Zr3GaC [Pm-3m] by DFT-PBEsol (remark: without LO-TO splitting) -> highest zone-center phonon frequency 618 cm-1